First-principles data

formula	space group	case	functional	remark	result
Cd4HgS4Te	Imm2	+2% biaxial strain in the (001) plane	Stillinger-Weber (force field)	-	energy difference ΔE with respect to the unstrained lattice 5.821 meV atom⁻¹; mean biaxial stress (tension positive) 1.708 GPa
gallium(III) arsenide (GaAs)	-	+2.25% shear strain between [001] and [110]	AM05	-	energy difference ΔE with respect to the unstrained lattice 2.022 meV atom⁻¹; shear component of the stress tensor 1.236 GPa
SnHfS4	P-3m1	+0.5% biaxial strain in the (0001) plane	rev-vdW-DF2	-	energy difference ΔE with respect to the unstrained lattice 0.523 meV atom⁻¹; mean biaxial stress (tension positive) 0.760 GPa
In2GaN3	P-3m1	+2% biaxial strain in the (0001) plane	PET-OMat-S+D3(BJ) (machine-learned potential)	-	energy difference ΔE with respect to the unstrained lattice 11.71 meV atom⁻¹; mean biaxial stress (tension positive) 7.719 GPa
CdCu2SiS2Te2	C2	+2% uniaxial strain along [001], other dimensions held	r²SCAN	-	energy difference ΔE with respect to the unstrained lattice 2.530 meV atom⁻¹; uniaxial stress σ (positive in tension) 1.726 GPa
BaMgPd2Zn2	P-3m1	+0.5% biaxial strain in the (11-20) plane	PET-OMat-S (machine-learned potential)	-	energy difference ΔE with respect to the unstrained lattice 0.273 meV atom⁻¹; mean biaxial stress (tension positive) 0.381 GPa
GeSi3	I-42d	-3% uniaxial strain along [100]	MACE-MPA-0 (machine-learned potential)	-	energy difference ΔE with respect to the unstrained lattice 4.702 meV atom⁻¹; uniaxial stress σ (positive in tension) -2.313 GPa
AlScN2	P4/mmm	+2.4% biaxial strain in the (001) plane	PBEsol	-	energy difference ΔE with respect to the unstrained lattice 14.74 meV atom⁻¹; mean biaxial stress (tension positive) 9.540 GPa
orthorhombic tin(II) sulfide	Pnma	+1.2% biaxial strain in the (010) plane	vdW-DF-cx	doubtful: it relaxed to a cell whose proportions differ from the given one's by over 8%	energy difference ΔE with respect to the unstrained lattice 1.245 meV atom⁻¹; mean biaxial stress (tension positive) 0.706 GPa
TiP2O6F2	P-3m1	+1.5% biaxial strain in the (0001) plane	SevenNet-l3i5+D3(BJ) (machine-learned potential)	-	energy difference ΔE with respect to the unstrained lattice 4.059 meV atom⁻¹; mean biaxial stress (tension positive) 3.313 GPa
Al2GaPSb2	P3m1	+3.6% biaxial strain in the (0001) plane	PBEsol	-	energy difference ΔE with respect to the unstrained lattice 23.38 meV atom⁻¹; mean biaxial stress (tension positive) 3.776 GPa
Ru2YGeSi	I4mm	+1% biaxial strain in the (001) plane	r²SCAN	-	energy difference ΔE with respect to the unstrained lattice 3.156 meV atom⁻¹; mean biaxial stress (tension positive) 2.937 GPa